DFT results

electron-impact ion-pair formation from gas-phase Ni(CO)2(N2) producing Ni(CO)(N2)⁻ and CO⁺ | B2GP-PLYP-D3(BJ)//ωB97X-D3(BJ) (remark: not checked against measurements; the double hybrid and the other functionals disagree; spin-contaminated) | thermodynamic threshold energy at 0 K: 17.27 eV
the gas-phase dissociative electron attachment e⁻ + TeCl(SMe) → Te(SMe) + Cl⁻ | r²SCAN-D4//ωB97X-D3(BJ) (remark: not checked against measurements) | thermodynamic threshold energy at 0 K: -0.97 eV
the gas-phase ion-pair formation e⁻ + CuCl(SMe2) → Cu(SMe2)⁺ + Cl⁻ + e⁻ | r²SCAN-D4//ωB97X-D3(BJ) (remark: not checked against measurements) | thermodynamic threshold energy at 0 K: 7.31 eV
gas-phase ion-pair dissociation e⁻ + BiF5 → BiF4⁺ + F⁻ + e⁻ | PBE0-D3(BJ)//ωB97X-D3(BJ) (remark: not checked against measurements) | thermodynamic threshold energy at 0 K: 10.50 eV
the gas-phase dissociative ionization e⁻ + SeH(iPr) → Se(iPr)⁺ + H + 2 e⁻ | ωB97M-V//ωB97X-D3(BJ) (remark: not checked against measurements) | thermodynamic threshold energy at 0 K: 11.71 eV
electron-induced heterolysis CF3COOH → CF3CO⁺ + OH⁻ in the gas phase, parent molecule: trifluoroacetic acid | ωB97M-V//ωB97X-D3(BJ) (remark: not checked against measurements) | thermodynamic threshold energy at 0 K: 11.51 eV
the gas-phase ion-pair formation e⁻ + Ta(OEt)3 → Ta(OEt)2⁺ + OEt⁻ + e⁻ | B2GP-PLYP-D3(BJ)//ωB97X-D3(BJ) (remark: not checked against measurements; a ground state's spin is unsure) | thermodynamic threshold energy at 0 K: 9.75 eV
the gas-phase dissociative electron attachment e⁻ + Ga(NEt2)2 → Ga(NEt2) + NEt2⁻ | ωB97M-V//ωB97X-D3(BJ) (remark: not checked against measurements) | thermodynamic threshold energy at 0 K: 0.29 eV